A pair made of a fluorine substitutional on oxygen and a scandium substitutional on hafnium (F_O–Sc_Hf) in HfZrO4 (Pc) (ordered alloy, lowest-energy configuration for each charge state) was studied in HSE06 (remark: it may have changed its form; not checked against measurements), where its E_form(ε_biax = -2%) − E_form(ε_biax = 0), (001) plane, q = -2, E_F = E_V equals -97 meV. Within optB86b-vdW on r2SCAN geometries, molybdenum diffusing by the vacancy mechanism in ZrC (Fm-3m) (Zr-substitutional, in a pair with V_Zr, rich limits at Δμ_i = 0 or zero vacancy formation energy, whichever is reached first, without other compounds) (remark: the same calculation in r2SCAN missed its lab check; a lower path may be missing; diffusion in real samples may be far faster) is found to have an activation energy of diffusion with equilibrium vacancies, Zr-rich of 12.49 eV and an activation energy of diffusion with equilibrium vacancies, C-rich of 11.30 eV. An O atom (neighbours Ga at 1.80 Å (which has 4 O), Ga at 1.88 Å (4 O), Zn at 1.95 Å (5 O)) in amorphous Ga-Zn oxide (Ga:Zn = 1:1) (defect-free, quenched sample 4) was studied in LAK ΔSCF on r2SCAN geometries (remark: not checked against measurements; a learned potential made the glass), where its O 1s core-level binding energy shift relative to the O average in the defect-free film equals 0.06 eV. Within HSE06, an In dangling bond (back-bonded to two As and one O) near the HfO2/In-terminated InAs(001) interface (0.3 Å into the InAs from interface 1, the upper cation-terminated (001) face of InAs against HfO2, total charge 0, reaction: In• + HCl → In-Cl + H) (remark: one path at one site in one model; the released atom ends up bonded, not free; an end point may not be fully relaxed; not checked against measurements) is found to have an E_a,fwd of 0.09 eV. Ga vacancy near the pseudomorphic Al0.5Ga0.5N/GaN(0001) interface (d = 1.6 Å from interface 1 into Al0.5Ga0.5N, the Ga face (0001) of GaN against Al0.5Ga0.5N, 4-fold N coordination) was studied in r2SCAN (remark: one site in one model; shallow levels aren't counted), where its stable charge state at the VBM of GaN equals 0.00 e and its stable charge q at the GaN conduction-band edge Fermi level position equals -3 e. Zr in place of Hf at the 180° domain wall on (010) in polar orthorhombic (Pca21) Hf0.5Zr0.5O2 (with the tetragonal pattern kept and the polar layers in register, cations ordered in planes that alternate along c, at -1% biaxial strain across the polar axis, charge 0, defect at (0, 0, 0) of the non-polar parent's cell, one defect per 53 Å² of wall) was studied in r2SCAN+rVV10, where its shortest bond length of Zr at its most favorable position at the domain wall equals 2.03 Å, its Bader charge on Zr at the lowest-energy domain-wall site equals 2.69 e, its shortest bond length of Zr in the energetically favored domain equals 2.03 Å and its Bader charge of Zr in its preferred domain equals 2.69 e. Within r2SCAN on r2SCAN+rVV10 geometries, an N atom (bonded to 2 C and Zr; accepting an H bond from O; one of 4 alike) of intact adsorbed Zr(NMe2)4 on OH-terminated 4H-SiC(0001) (one OH per surface Si atom) (coverage = 1.02/nm2) (remark: an idealized termination; at best metastable, as a reacted form is lower) is found to have a N Bader charge (ground state) of -1.27 e, a Bader atomic charge q(N) in the core-hole final state, hole charge counted of -1.20 e, a number of electrons gained by the adsorbate on core-hole formation from Bader analysis, which overestimates the charge transfer of 0.13 and an initial-state ΔBE(N 1s) range across like atoms (max − min) of 0.44 eV. the gas-phase oxygen transfer WCp2 + N2O → WOCp2 + N2 was studied in transition-state theory with Eckart tunneling on r2SCAN-D4//ωB97X-D3(BJ) (remark: the same calculation in ωB97M-V missed its lab check on rates; spin-contaminated; needs a change of spin, so may be far slower; strong spin-orbit coupling is left out; a far lower saddle may exist), where its log10 of the singlet-channel high-pressure limiting rate coefficient in cm³ molecule⁻¹ s⁻¹ at 100 °C equals -20.6, its log10 of the singlet-channel high-pressure limiting rate coefficient in cm³ molecule⁻¹ s⁻¹ at 200 °C equals -19.1, its log10 of the singlet-channel high-pressure limiting rate coefficient in cm³ molecule⁻¹ s⁻¹ at 300 °C equals -18.1 and its log10 of the singlet-channel high-pressure limiting rate coefficient in cm³ molecule⁻¹ s⁻¹ at 400 °C equals -17.4. Within r2SCAN molecular dynamics, one impact of a neutral 50 eV Ar atom on initially bare monoclinic HfO2(-111), after adding 10.7 HF per nm² (incidence along the surface normal, impact parameter 1.26 Å with respect to H at 0.3 Å depth and 1.79 Å with respect to F at 0.2 Å depth, surface temperature 0 K, depth counted downward from the top host atom) (remark: the total energy wasn't well conserved; one trajectory, not a mean) is found to have an E_kin,proj(t = 26.6 fs) of 25.90 eV, an E_kin,proj(t = 27.8 fs) of 22.71 eV, an E_kin,proj(t = 47.2 fs) of 4.15 eV, an E_kin,proj(t = 75 fs) of 6.18 eV, an E_kin,proj(t = 107.6 fs) of 6.67 eV and an E_kin,proj(t = 129.6 fs) of 6.64 eV. the wet-etch step in which aqueous HF2⁻ breaks the Si(OH)2-Si bond on a Si(100)-like edge of the H-capped Si10 cage (microsolvated by 3 extra waters, 1 mol/L etchant, associative route, not the most favorable path found) was studied in r2SCAN-D4/SMD//B3LYP-D4 (remark: this method missed its lab check), where its ΔG‡ at 25 °C (maximum rise in G from the reactants or any prior minimum) equals 60.5 kJ mol⁻¹. A Zr atom (bonded to 6 O at 2.03 to 2.24 Å; 3.5 Å from the defect's centre; 3.2 Å into the orthorhombic Hf0.5Zr0.5O2 from the electrode's outer plane that the polarization points towards) at N on O's site (in the electrode's outer plane that the polarization points towards) in a stack of orthorhombic Hf0.5Zr0.5O2 between W(001) electrodes with 6.0 more O per nm² was studied in r2SCAN (remark: one small model of the interface; the stack has a lower, rebuilt form; includes a wider rearrangement of the stack; atoms move off their sites), where its Zr Bader charge (ground state) equals 2.61 e and its change in the atom's electron count on creating its core hole, for bands within about 1 eV of the Fermi level equals 0.81. Cu(P(CH3)3) adsorbed on Al-terminated θ-CuAl2(001) precovered with 10.9 Al per nm² (1.83 nm² of surface per periodic cell) was studied in optB88-vdW//rev-vdW-DF2 (remark: the same calculation in rev-vdW-DF2 missed its lab check on clean surfaces; the clean surface's cell may differ in width), where its change in adsorbate binding energy from the clean surface (positive = weakened, negative = strengthened) equals -0.44 eV. The reaction OMe* → H2C=O* + H* (ligand's decomposition on a metal; following MeOH → OMe* + H) on clean Rh(111) (cell cross-section 0.99 nm² parallel to the surface) was studied in RPBE//r2SCAN+rVV10 (remark: its electronic state is in doubt; r2SCAN+rVV10's magnetism here may be an artefact), where its E_a equals 0.70 eV and its energy barrier of the reverse step equals 0.65 eV. Within PBEsol, Ag at the Σ5 (310)[001] symmetric tilt grain boundary in bcc Mo (1.27 solute atoms per nm²) (remark: the same calculation in r2SCAN missed its lab check) is found to have an E_seg at the most stable site (reference: most stable site in bulk Mo, negative = bound) of -0.67 eV. Within HSE06 ΔSCF on r2SCAN+rVV10 geometries, a C atom (in C6H15O3Ti; bonded to H, O and 2 C; one of 2 alike) of the adsorbed product of the step O-Ti(OiPr)3* + H2O → O-Ti(OH)(OiPr)2* + iPrOH (earlier: Ti(OiPr)4 binds at O-H and loses OiPr as iPrOH) on amorphous InGaZnO4 surface at a coverage of 6.9 OH per nm² (coverage = 0.86/nm2) (remark: not checked against measurements; one small patch, and a learned potential made the glass; the surface is metastable, as it has a lower form; the product may have lower forms) is found to have a core-level C 1s binding-energy shift (relative to C bonded to H, O and 2 C in gaseous Ti(OiPr)4) of -0.35 eV. Ge on Al's site next to N on O's site in alpha-Al2O3 (R-3c) (charge +1, spin 1/2, about C1 symmetry, nucleus: O with 4 Al at 1.86 to 2.05 Å, 2.7 Å from the atom with the most spin, mean of 2 alike) was studied in PBEsol on HSE06 geometries, where its isotropic part of the ¹⁷O hyperfine tensor equals -9.00 MHz, its anisotropic part b of the ¹⁷O hyperfine interaction (A∥ = a_iso + 2b) equals -9.68 MHz, its e²qQ/h for ¹⁷O equals 2.24 MHz and its Voronoi atomic spin population ρ equals 0.058 electrons.